Calculated properties

With DD-PBE0, we obtain for a Sb$_{Te}$ center (next to 1 Cd and 3 Zn) in rhombohedral ordered Mg$_{0.25}$Cd$_{0.5}$Zn$_{0.25}$Te (R3m, rhombohedral) (1 in 16) (remark: doubtful: the k-mesh, or the interpolation on it, may be too coarse) a calculated max. energy gap near E$_{F}$ of 1.339 eV.

With PBEsol+D3(BJ), we obtain for a neutral Sr-on-Ca antisite in SrCaSi (P31m) (27-atom cell, from the pure elements) (remark: doubtful: it includes the strain energy of another functional's geometry) a formation energy of 0.16 eV.

Calculations on tetragonal Co$_{2}$NiW (I$\bar{4}$m2, tetragonal) with vdW-DF-cx yield a density of states N(E) averaged over approximately E$_{F}$ ± 0.2 eV of 1.179 states/eV per atom, a ⟨v$_{F}$⟩ of 1.803 10⁵ m/s, a spin polarisation in the vicinity of the Fermi level of -43.00 % and a maximum local spin moment of 0.579 μ_B.

With HSE06, we obtain for Ti substituting for Sc in rock-salt ScSe (Fm-3m) (1 in 16) (remark: doubtful) a total spin magnetic moment of the cell of 0.360 μ_B and a maximum local spin moment of 1.595 μ_B.

With BLYP, we obtain for a (101)-oriented tetragonal Au$_{2}$Mg$_{3}$Pt surface (P4/mmm, tetragonal) (9.1 Å film) an E$_{vac}$ − E$_{F}$ of 3.21 eV.

Calculations on a Hg$_{Cd}$ center in monoclinic ordered Cd$_{0.2}$Zn$_{0.8}$Se$_{0.2}$Te$_{0.8}$ (Cm, monoclinic) (1 in 5) with r2SCAN yield a unit cell dimension a of 7.503 angstrom, a unit-cell edge length b of 21.55 angstrom, a length of lattice vector c of 4.326 angstrom, a mean dopant–neighbour distance over the 4 closest atoms of 2.759 angstrom and an atomic volume change ΔΩ/Ω$_{0}$ of 0.050 %.

Calculations on Cl substituting for S (next to 5 Pb and 1 Sn) in Pb4SnS5 (C2/m) (1 in 15) with HSE06 (remark: doubtful) yield a ΔE$_{sub}$ of -0.10 eV.

Calculations on WCrFeAl (F-43m) with HSE06 yield a calculated band gap E$_{g}$ of 0.00 eV.

Calculations on a (010)-oriented orthorhombic La$_{3}$NiSi$_{3}$ surface (Imm2, orthorhombic) (8.7 Å film) with LDA yield a density of states N(E) averaged over approximately E$_{F}$ ± 0.2 eV of 1.014 states/eV per atom.

With PET-OMat-S (machine-learned potential), we obtain for the (110) surface of Fe2Co5Ni2Si (P4/mmm) (5.2 Å film) a surface energy σ of 2.26 J/m2.

With LDA, we obtain for tetragonal Al$_{2}$IrMn$_{2}$PtRh$_{2}$ (P$\bar{4}$m2, tetragonal) a density of states N(E) averaged over approximately E$_{F}$ ± 0.4 eV of 0.445 states/eV per atom, a spin polarisation in the vicinity of the Fermi level of 35.39 % and a maximum local spin moment of 3.449 μ_B.

With HSE12, we obtain for a (11$\bar{2}$0)-oriented double perovskite CoFeLa$_{2}$O$_{6}$ surface (R$\bar{3}$, rhombohedral) (8.2 Å film) a calculated band gap E$_{g}$ of 3.01 eV.